Simulation summary

According to transition-state theory on rev-vdW-DF2//r²SCAN+rVV10, the reaction Ru(C6H6)(chd) → Ru(C6H6)* + chd (Ru(C6H6)(chd) = (benzene)(1,3-cyclohexadiene)ruthenium) at a full inhibitor layer of acetic acid (bound by AcOH + OH* → C2H3O2* + H2O; 3.4 per nm²) on OH-terminated amorphous SiO2 (4.1 OH nm⁻²) (1.45 nm² surface unit cell, gas-phase pressure of 10 Pa) (remark: not checked against measurements; from a constrained structure, not a true saddle; one patch of a glass that a learned potential made; the constraint may raise the top; the products lie above the transition state; the slab has a lower form; with estimated vibrations) has a Arrhenius activation energy of the reaction from the adsorbed state (250 °C) of 2.99 eV, a log10 of the rate constant of the reaction from the adsorbed state in s⁻¹ (250 °C) of -16.0 and a log10 of the reaction probability per collision (250 °C) of -28.6.
At the transition-state theory on ωB97M-V//r²SCAN+rVV10 level, the reaction [C2H3O2]* + Mo(MeCp)(CO)2(NO) → [C2H3O2]Mo(MeCp)(CO)(NO)* + CO (Mo(MeCp)(CO)2(NO) = dicarbonyl(methylcyclopentadienyl)(nitrosyl)molybdenum) at a full inhibitor layer of acetic acid (bound by AcOH + NH2* → C2H3O2* + NH3; 4.3 per nm²) on a-Si3N4 surface bearing 4.3 NH2 groups and 4.3 NH groups per nm² (1.16 nm² surface unit cell, gas-phase pressure of 10 Pa) (remark: not checked against measurements; an unconfirmed saddle; its edge-sharing tetrahedra may be unusually reactive; one patch of a glass that a learned potential made; the slab has a lower form; with estimated vibrations) shows a Arrhenius activation energy of the reaction from the adsorbed state (250 °C) of 2.00 eV, a log10 of the rate constant of the reaction from the adsorbed state in s⁻¹ (250 °C) of -6.9, a log10 of the reverse rate constant in s⁻¹ (250 °C) of 4.5 and a log10 of the reaction probability per collision (250 °C) of -16.1.
According to transition-state theory on rev-vdW-DF2//r²SCAN+rVV10, the reaction C2H3O2* + H2 → AcOH + H* at a full inhibitor layer of acetic acid (bound by AcOH → C2H3O2* + ½ H2; 7.4 per nm²) on bare W(110) (1.48 nm² cell, gas at 10 Pa) (remark: r2SCAN+rVV10 missed its lab check on layers' densities and losses) has a Arrhenius activation energy of the reaction from the adsorbed state (250 °C) of 1.73 eV, a log10 of the rate constant of the reaction from the adsorbed state in s⁻¹ (250 °C) of -6.4, a log10 of the reverse rate constant in s⁻¹ (250 °C) of 6.9 and a log10 of the reaction probability per collision (250 °C) of -18.9.
According to transition-state theory on optB88-vdW//r²SCAN+rVV10, the reaction C6H6 → C6H5* + H* (by C-H scission) on clean ruthenium (0001) surface (1.01 nm² surface unit cell, gas-phase pressure of 10 Pa) (remark: r2SCAN+rVV10 missed its lab check on sticking probabilities) has a Arrhenius activation energy of the reaction from the adsorbed state (250 °C) of 0.78 eV, a log10 of the rate constant of the reaction from the adsorbed state in s⁻¹ (250 °C) of 5.4, a log10 of the reverse rate constant in s⁻¹ (250 °C) of 8.4 and a log10 of the reaction probability per collision (250 °C) of 0.0.
According to transition-state theory on r²SCAN+rVV10, the reaction O-H* + MoCl5 → O-MoCl4* + HCl at a full inhibitor layer of 1,2,4-triazole (bound by triazole + OH* → C2H2N3* + H2O; 2.7 per nm²) on OH-terminated amorphous Al2O3 (7.2 OH nm⁻²) (1.11 nm² surface unit cell, gas-phase pressure of 10 Pa) (remark: not checked against measurements; one patch of a glass that a learned potential made; the slab has a lower form; with estimated vibrations) has a Arrhenius activation energy of the reaction from the adsorbed state (400 °C) of 1.29 eV, a log10 of the prefactor of the reaction from the adsorbed state in s⁻¹ (400 °C) of 13.2, a log10 of the rate constant of the reaction from the adsorbed state in s⁻¹ (400 °C) of 3.5, a log10 of the reverse rate constant in s⁻¹ (400 °C) of 8.5 and a log10 of the reaction probability per collision (400 °C) of -1.6.
According to transition-state theory on rev-vdW-DF2//r²SCAN+rVV10, the reaction MoF6 → MoF5* + F* at a full inhibitor layer of acetic acid (bound by AcOH → C2H3O2* + ½ H2; 5.6 per nm²) on clean (100) surface of TiN (1.78 nm² surface unit cell, gas-phase pressure of 10 Pa) (remark: not checked against measurements; each molecule is taken to wait as the bound ion; from a constrained structure, not a true saddle; its electronic state is in doubt; the adsorbed precursor is ionized, so this holds only at about one per cell; the inhibitors move aside, over an unknown barrier; the top may be a constrained point on the way into the layer; with estimated vibrations) has a Arrhenius activation energy of the reaction from the adsorbed state (400 °C) of 1.68 eV, a log10 of the rate constant of the reaction from the adsorbed state in s⁻¹ (400 °C) of -0.8 and a log10 of the forward rate per site in s⁻¹, ignoring the reverse reaction (400 °C) of -2.8.